First-principles data

r2SCAN meta-GGA predicts that MnSi2P4 (Cm) has a site magnetic moment (max.) of 1.27 μB, a saturation magnetization of 0.11 T, an absolute value of the spin polarization at EF of 100 % and a ferromagnetic stabilization energy relative to the lowest competing magnetic order of 57 meV per magnetic atom.
r2SCAN+rVV10 predicts that Li7Ag3Ga2Sn4 (P-43m) has an E_f of -0.3 eV per atom.
DFT (PBEsol) predicts that Mn2FeS3 (P4/nmm) has a shear modulus of elasticity of 34 GPa and an elastic modulus (E) of 81 GPa.
r2SCAN+rVV10 gives CoSb2-type rhodium diphosphide a bulk modulus B0 of 186 GPa.
r2SCAN meta-GGA gives Cd4BeO5 (P-421m) a net magnetic moment μ of 0.0 μB/atom.
HSE06+D3 predicts that phosphorus pentasulfide (P4S10) (R3) (remark: with a line 93% as strong at 710 cm⁻¹) has a strongest IR peak position in HSE06 of 546 cm^-1.
r2SCAN meta-GGA gives SrTiInSi2 (P-1) a crystal density of 4.63 g/cm3, a signed distance to the hull of all other phases (positive above) of 87 meV/atom, an E_coh per atom of 4.19 eV per atom and a DOS(EF) of 0.30 per eV per atom.
r2SCAN meta-GGA gives Ag2HfTiO5 (P1) a crystal density of 6.88 g/cm3, a signed distance to the hull of all other phases (positive above) of 85 meV/atom and an E_coh per atom of 5.78 eV per atom.